First-principles data

Crystal  Space group  Method  Magnetic moment per atom [Bohr magnetons per atom]
LaCr3B4O12  R32, rhombohedral  r²SCAN+U  0.45
V2Cs3Br9  P6_3/mmc, hexagonal  r²SCAN+U+rVV10  0.29
FeBiBa2S5  Pnma, orthorhombic  r²SCAN+rVV10  0.00
CrNbN  P4/nmm  DFT (r2SCAN)  0.00
CrNa2Cl4  P2_1/c, monoclinic  r²SCAN+U  0.00
Sr2FeRhO6  R-3  r²SCAN+U  0.70
RuGd3O7  Cmc2_1, orthorhombic  DFT (r2SCAN)  0.64
NaCuSO4F  C2/c, monoclinic  DFT (r2SCAN)  0.00
In2Co3O8  C2/m, monoclinic  r²SCAN+U  0.08
AgP2O6  Cmcm, orthorhombic  DFT (r2SCAN)  0.00
Ta3NiS6  P6_322, hexagonal  DFT (r2SCAN)  0.00
MnCoCa3O6  C2/c, monoclinic  r²SCAN+U  0.00
CuMn2InSe4  I-42m  r²SCAN+rVV10  0.00
CaZnCoF6  P-31c  r²SCAN+U  0.33
MnZnTe2  P-4m2, tetragonal  r²SCAN+rVV10  0.00
PdGeF6  R-3, rhombohedral  DFT (r2SCAN)  0.00
TiAlLa3S7  P6_3, hexagonal  DFT (r2SCAN)  0.17
Y9In3N2  P-3m1  DFT (r2SCAN)  0.13
rutile-type NiF2  -  r²SCAN+U  0.00
CaFeAsF  P4/nmm  DFT (r2SCAN)  0.00
FeBa3SbO7  I4mm, tetragonal  r²SCAN+U  0.00
Ni2Te3O8  C2/c, monoclinic  r²SCAN+U  0.00
PdMnO4  C2/m, monoclinic  r²SCAN+U+rVV10  0.00
TiGd4O4Se4  C2/m, monoclinic  DFT (r2SCAN)  0.00
RuMgLaSrO6  Pc, monoclinic  DFT (r2SCAN)  0.00
SrFePO4F2  P2_1/c, monoclinic  r²SCAN+U  0.00
V2MnSe4  C2/m, monoclinic  DFT (r2SCAN)  0.00
SnV2O6  C2/m  DFT (r2SCAN)  0.22
Na3FeF6  P21/c  r²SCAN+U  0.00
Cr2Mn3Si3O12  Ia-3d, cubic  r²SCAN+U  1.05
CrLaTeO6  P-31c, trigonal  r²SCAN+U  0.00
yavapaiite (KFeS2O8)  -  r²SCAN+U  0.00